{"formula": "bare Si(100), with buckled dimers (p(2×2))", "case": "surface Si atom (bonded to 3 Si, and to F of the adsorbate; 0.3 Å below the adsorbate-free surface's top heavy atom; one of 3 alike) beside reacted SF6 (split into F3S (on Si) and 3 × F (on Si)), coverage 0.85 per nm²", "xc": "r2SCAN+rVV10", "remark": "other products may be lower", "shortest bond length Si-Si [Å]": 2.35, "longest bond length Si-Si [Å]": 2.42, "bond length Si-F (to the adsorbate) [Å]": 1.61}